| crystal | symmetry | case | theory | remark | result |
|---|---|---|---|---|---|
| orthorhombic Ta3MoC4 | Pmmm | - | SOGGA | - | volume 11 Å³ per atom |
| monoclinic BaSrAg2S2Se | Cm | - | DFT-PBEsol | doubtful | mean electronic relative permittivity 7.413; long-wavelength refractive index (mean over directions) 2.723 |
| monoclinic ordered CaI1.25Cl0.75 | Cm | - | r²SCAN+D3(BJ) | - | volume 36 Å³ per atom |
| A15 Cr3Ge | - | -1.5% isotropic strain within the (111) plane | hybrid DFT (HSE06) | without LO-TO splitting | top optical phonon 354 cm⁻¹ |